{"compound": "N on Si's site near the interface of pseudomorphic Si0.75Ge0.25 on Si(001)", "system": "at a depth of 7.9 Å in the Si0.75Ge0.25 from interface 1", "method": "HISS", "remark": "one site in one model; the same calculation in HSE06 missed its lab check", "energy of the +1/0 transition level relative to the valence-band edge of Si0.75Ge0.25 [eV]": 0.19, "energy of the 0/-1 transition level relative to the valence-band edge of Si0.75Ge0.25 [eV]": 0.84}
{"compound": "Ge dangling bond (backed by two Si and one Ge) with N in place of the Ge near the interface of SiO2 on relaxed Si0.75Ge0.25(001)", "system": "at a depth of 0.9 Å in the Si0.75Ge0.25 from interface 1", "method": "TASK", "remark": "one site in one model; one charge is only metastable; the same calculation in HSE06 missed its lab check", "energy of the 0/-1 transition level relative to the valence-band edge of Si0.75Ge0.25 [eV]": 1.13, "energy of the 0/-2 transition level relative to the valence-band edge of Si0.75Ge0.25 [eV]": 1.11, "energy of the -1/-2 transition level relative to the valence-band edge of Si0.75Ge0.25 [eV]": 1.10}